{"compound": "orthorhombic ZnSc2In", "space_group": "Pmmm", "method": "PBEsol", "volume [Å^3/atom]": 19.8}